Computed values

Crystal	Space group	Case	Method	Remark	Result
hexagonal GaN	-	Mo substitutional on Ga, charge +2, spin 1/2, about Cs symmetry, nucleus: Ga with 4 N at 1.93 to 2.03 Å, 3.26 Å from the atom with the most spin, mean of 2 alike	PBEsol on HSE06 geometries	-	⁶⁹Ga quadrupolar coupling constant CQ 25.2 MHz; Voronoi spin population of the atom 0.012 electrons
beta-Ga2O3	C2/m	complex of a Ti substitutional on Ga and a H interstitial, charge +1, spin 1/2, on the Ga site with 6 O at a mean 2.00 Å, about C1 symmetry, nucleus: Ga with 4 O at 1.83 to 1.86 Å, 3.33 Å from the atom with the most spin	r2SCAN on HSE06 geometries	the sign means little, as η is near 1	⁶⁹Ga quadrupolar coupling constant CQ -14.4 MHz